{"formula": "Pd2Si", "sg": "P-62m, #189", "xc": "revPBE+D3", "net magnetic moment [μB/atom]": 0.0}
{"formula": "perovskite DyFeO3", "xc": "HSE06", "remark": "in its own antiferromagnetic order; 4f moments left out", "net magnetic moment [μB/atom]": 0.0}
{"formula": "EuF3", "sg": "Pnma, #62", "xc": "BEEF-vdW", "remark": "in its own antiferromagnetic order", "net magnetic moment [μB/atom]": 0.0}
{"formula": "C14 Laves phase TiCr2", "xc": "optB86b-vdW", "net magnetic moment [μB/atom]": 0.0}